Simulation summary

## Ta5As4 (I4/m), (210) surface
r2SCAN+rVV10 results
WF: 3.94 eV

## cubic antiperovskite Sr<sub>3</sub>SiO
r2SCAN+rVV10 results
net magnetization: 0.00 μ_B/atom

## AgThNb<sub>2</sub>O<sub>3</sub>N<sub>3</sub> (R3)
HSE06, of the electrons alone, at long wavelengths results
birefringence: 0.440
refractive index n: 2.819

## magnesium cobaltite (Fd-3m)
DD-r2SCANH results
DD-r²SCANH direct–fundamental gap difference E<sub>g</sub>,dir − E<sub>g</sub>: 0.00 eV